Q: What does LDA give for the orthorhombic NiBi$_3$(0 1 0) surface [Pnma, No. 62] (8.2 Å slab) (remark: doubtful: it includes the strain energy of another functional's geometry)?
A: The γ$_{surf}$ is 0.67 J/m2.

Q: What does MACE-MPA-0 (machine-learned potential) give for a neutral S vacancy defect (site 2 of 2) in rhombohedral CsScS$_2$ [R3m, No. 160] (28-atom host supercell, chemical potentials taken from the elemental phases)?
A: The formation energy E$_f$ is 3.17 eV.

Task: estimate the N12 result for LuPt2Si2 [P4/nmm].
Answer: average DOS within approximately ±0.4 eV of the Fermi level 0.440 states/eV per atom

Q: What does HSE06 give for trigonal FeCo$_3$Ga$_2$ [P$\bar{3}$m1, No. 164]?
A: The average DOS within approximately ±0.4 eV of the Fermi level is 0.475 states/eV per atom, the spin polarisation in the vicinity of the Fermi level is -46.13 % and the largest atomic spin magnetic moment is 3.262 Bohr magnetons.

Q: What does SOGGA11-X give for double perovskite MgLa$_2$GeO$_6$?
A: The calculated largest gap near E$_F$ is 8.441 eV and the calculated ε(lowest unoccupied) − ε(highest occupied) is 8.441 eV.

Task: estimate the r²SCAN result for a neutral Al vacancy defect (site 5 of 7) in monoclinic Al$_7$P$_2$As$_5$ [Cm, No. 8] (42-atom host supercell, chemical potentials taken from the elemental phases).
Answer: formation energy E$_f$ 5.19 eV

Q: What does HSE06 give for a neutral Co vacancy defect in tetragonal Nb$_2$Co$_2$GaBi [I$\bar{4}$2d, No. 122] (24-atom host supercell, chemical potentials taken from the elemental phases) (remark: doubtful: it includes the strain energy of another functional's geometry)?
A: The formation energy E$_f$ is 2.35 eV.

Task: estimate the HSE06 result for neutral antisite Sc on the Br sublattice in a sheet of ScOBr (24-atom host supercell, chemical potentials taken from the elemental phases) (remark: doubtful: it includes the strain energy of another functional's geometry).
Answer: formation energy E$_f$ 6.16 eV

Task: estimate the HSE06 result for hexagonal CaIr$_2$Al$_9$ [P6/mmm, No. 191].
Answer: average DOS within approximately ±0.4 eV of the Fermi level 0.143 states/eV per atom

Task: estimate the HSE03 result for Zr2Ta2MoC5 [C2/m].
Answer: average DOS within approximately ±0.4 eV of the Fermi level 0.240 states/eV per atom

Q: What does r2SCAN+rVV10 give for C substituting for S in 2H-NbS2 [P63/mmc] (1 in 16)?
A: The substitution energy is 2.88 eV.

Task: estimate the HSE06 result for tetragonal InCu$_2$Ga [P4/mmm, No. 123] (remark: doubtful: it includes the strain energy of another functional's geometry).
Answer: In$_3$Ga–Cu$_3$Ga mixing energy (Pm$\bar{3}$m endmembers as reference) 104.8 meV atom⁻¹

Q: What does SevenNet-l3i5 (machine-learned potential) give for the (100) surface of Cs2GeF2Cl4 [I4/mmm] (7.0 Å film)?
A: The γ$_{surf}$ is 0.06 J/m2.

Task: estimate the PBEsol result for tetragonal LuMn$_2$Ge$_2$ [I4/mmm, No. 139].
Answer: average volume per atom 15.6 Å^3/atom

Task: estimate the GW (G0W0@HSE06) result for a Sr atom occupying a Ca lattice site in pyrochlore Ca$_2$Nb$_2$O$_7$ (1 in every 8 substituted).
Answer: calculated largest gap near E$_F$ 3.414 eV and calculated ε(lowest unoccupied) − ε(highest occupied) 3.414 eV
In the lab, undoped Ca2Nb2O7 (phase not stated) shows a band gap of 4.3 eV (powder).

Task: estimate the BEEF-vdW result for B2 NiAl [Pm$\bar{3}$m, No. 221].
Answer: average DOS within approximately ±0.4 eV of the Fermi level 0.457 states/eV per atom

Q: What does r²SCAN give for hexagonal CsSmS$_2$ [P6$_3$/mmc, No. 194]?
A: The average DOS within approximately ±0.4 eV of the Fermi level is 0.606 states/eV per atom, the spin polarisation in the vicinity of the Fermi level is 99.02 % and the largest atomic spin magnetic moment is 5.163 Bohr magnetons.

Q: What does MACE-MPA-0 (machine-learned potential) give for Pd3PtNi6 [Pm]?
A: The transverse sound velocity v$_t$ of the polycrystalline aggregate is 2.400 km/s and the θ$_D$ from the mean sound velocity is 342.5 K.

Q: What does HSE06 give for the monoclinic InGa$_3$N$_2$As$_2$(0 1 0) surface [Cm, No. 8] (3.6 Å slab)?
A: The calculated energy gap is 2.67 eV.

Task: estimate the optB88-vdW result for the hexagonal AlB$_2$(10$\bar{1}$1) surface [P6/mmm, No. 191] (10.2 Å slab) (remark: doubtful: it includes the strain energy of another functional's geometry).
Answer: γ$_{surf}$ 1.66 J/m2

Q: What does HSE06 give for Ti2WCo3Al3 [Amm2]?
A: The average DOS within approximately ±0.4 eV of the Fermi level is 0.448 states/eV per atom.

Task: estimate the r²SCAN result for Ba2HfNbO6 [Fm-3m].
Answer: average volume per atom 14.1 Å^3/atom

Q: What does HSE06 give for the cubic Ir$_4$InSe$_8$(0 0 1) surface [F$\bar{4}$3m, No. 216] (5.3 Å slab)?
A: The average DOS within approximately ±0.2 eV of the Fermi level is 0.498 states/eV per atom.

Q: What does optB88-vdW give for a neutral N vacancy defect (next to 4 Ge) in rhombohedral HfGe$_4$SiN$_8$ [R3m, No. 160] (28-atom host supercell, chemical potentials taken from the elemental phases) (remark: doubtful: it includes the strain energy of another functional's geometry)?
A: The formation energy E$_f$ is 2.58 eV.